LDA gives fluorite-type magnesium fluoride a calculated band gap of 6.15 eV. Experimentally, MgF2 (P42/mnm) has an optical gap of 11.8 eV (single crystal).

LDA gives zinc-blende boron arsenide a calculated band gap of 1.10 eV. Measurements on it find a band gap of 1.82 eV (zincblende).

LDA predicts that SnGe3SeTe3 (Cm) (+1% biaxial strain in the (001) plane) has a calculated band gap of 0.32 eV.

PBEsol predicts that TaGeSi (#153) (+2% biaxial strain in the (11-20) plane) has a calculated band gap of 0.00 eV. Experimentally, unstrained TaGeSi (phase not stated) has a band gap of 0 eV (metallic, no gap).

HSE03 predicts that a sheet of HfSeTe (on the lattice of MoSeTe) has a calculated band gap of 0.00 eV.

GW (G₀W₀@PBE) predicts that ordered InP0.5As0.5 (#156) has a calculated band gap of 0.58 eV.

PBE+rVV10L predicts that h-boron nitride (#194) (-2.4% uniaxial strain along [1-100], other dimensions held) has a calculated band gap of 3.61 eV. Measurements on unstrained BN (hexagonal, P63/mmc) find a band gap of 5.95 eV.

PBE+D4 gives Sr2CuO2Br2 (I4/mmm) (+1.2% biaxial strain in the (100) plane) a calculated band gap of 0.00 eV.